With PBEsol, we obtain for Sn<sub>2</sub>HfSiO<sub>8</sub> in C2/m, monoclinic (remark: without LO-TO splitting) a highest zone-center phonon of 786 cm⁻¹.

Calculations on Si<sub>3</sub>CGe<sub>2</sub> in I-4m2, tetragonal (uniaxial [110] strain of -3.6%) with LDA yield a density of states within about 0.2 eV of the Fermi level of 0.097 states/eV per atom, an energy relative to the unstrained cell of 9.268 meV/atom and a uniaxial stress, positive in tension of -4.634 GPa.

Calculations on Pd3Au in I4/mmm (at 8 GPa) with optB88-vdW yield a lowest optical phonon at the zone centre (negative if imaginary) of 129.9 cm⁻¹.

Calculations on NaAuF<sub>6</sub> in R-3m, rhombohedral (under 1.5 GPa pressure) with LDA (remark: without LO-TO splitting) yield a highest zone-center phonon of 637 cm⁻¹.

With r²SCAN50, we obtain for Ag<sub>2</sub>Zn<sub>2</sub>AlGaS<sub>6</sub> in P1, triclinic a theoretical band gap of 4.91 eV.

Calculations on YCuSnS3 in No. 11 with PBEsol yield a lattice constant a of 3.883 Å, a lattice constant b of 10.09 Å, a lattice constant c of 6.620 Å, a density of 4.912 g/cm³, a mean distance to the nearest neighbour of 2.447 Å and a β of the conventional cell of 106.6 °.

Calculations on V<sub>6</sub>PtGa in Pm-3, cubic with PBEsol yield a theoretical band gap of 0.00 eV.

Calculations on TaV<sub>2</sub>MoO<sub>6</sub> in R3, rhombohedral (under 7.5 GPa pressure) with PBEsol (remark: doubtful: it relaxed to a cell whose proportions differ from the given one's by over 8%) yield a lowest optical phonon at the zone centre (negative if imaginary) of 154.1 cm⁻¹.

With PBEsol+SOC, we obtain for Ni<sub>5</sub>Al in Cmmm, orthorhombic a theoretical band gap of 0.00 eV.

Calculations on periclase (MgO) with DSH yield a theoretical smallest direct gap of 8.461 eV. Experiment gives it a band gap of 7.8 eV (magnesia).

Calculations on Ga<sub>2</sub>AlP<sub>2</sub>Sb in I-4m2, tetragonal with PET-OMAD-S (machine-learned potential) yield a bulk modulus of 68 GPa.

Calculations on Ba2Sr2Ti2Se7S in P1 with WC (remark: doubtful: it includes the strain energy of another functional's geometry) yield an energy of mixing from BaSrTiS4 and BaSrTiSe4 in the P21/m structure of -1.597 meV/atom.